formula & case & method & remark & Gibbs energy of the reactant complex relative to the separated reactants (25 °C) [kJ/mol] & Gibbs energy of the first intermediate relative to the separated reactants (adduct, 25 °C) [kJ/mol] & Gibbs energy of the second transition state relative to the separated reactants (Si-Si breaks and H transfer, 25 °C) [kJ/mol] & Gibbs energy of the second intermediate relative to the separated reactants (with the bond broken and a new group on the center, 25 °C) [kJ/mol] & Gibbs energy of the third transition state relative to the separated reactants (2 H transfers, 25 °C) [kJ/mol] & Gibbs energy of the product complex relative to the separated reactants (25 °C) [kJ/mol] \\
\hline
hydrolysis of the Si-Si bond in Si(OH)$_3$-SiH$_3$ (a cluster model of silicon) in aqueous solution & 1 further explicit water, in pure water, associative path & r²SCAN-D4/SMD//B3LYP-D4 & this method missed its lab check & 6.0 & 62.4 & 107.4 & 90.4 & 88.2 & -95.1 \\